Calculated properties

an O vacancy near the interface of amorphous ZrO2 on amorphous SiO2, 4.7 Å into the amorphous ZrO2 from interface 2, at a site bonded to 2 Zr; TASK (remark: one site in one model; a metastable level in HSE06; the glass itself may hold the carrier; includes a wider rearrangement of the stack; not converged with the cell's size; an unsure charge correction; a lower structure may be missing; the same calculation in HSE06 missed its lab check); (+2/+1) charge transition level above the VBM of amorphous ZrO2 4.28 eV
an O vacancy near the interface of amorphous ZrO2 on amorphous Al2O3, 0.9 Å into the amorphous Al2O3 from interface 1; HSE06 (remark: one site in one model; a metastable level; includes a wider rearrangement of the stack; a lower structure may be missing; this method missed its lab check); (+2/+1) charge transition level above the VBM of amorphous ZrO2 4.55 eV